Compound	Case	Theory	Remark	Bader effective charge of oxygen in the ground state [e]	Bader charge on O in the core-hole state, including the charge of the hole [e]	Bader electron gain ΔN of the adsorbate in response to core ionization (overestimates the transferred charge)
hydroxylated (-111) surface of monoclinic HfO<sub>2</sub> with 2.3 terminal and 2.3 bridging OH groups per nm²	O atom (in GaHO; bonded to H and Ga, and to Hf of the surface) of the adsorbed product of the step O-H* + O-Ga(OH)2* → (O)2Ga(OH)* + H2O (earlier: GaMe3 binds at O-H and loses Me as CH4, then H2O replaces the grafted group's Me with OH, releasing CH4 (twice)), at a coverage of 0.76/nm²	r2SCAN on r2SCAN+rVV10 geometries	the product may have lower forms	-1.28	-0.97	0.36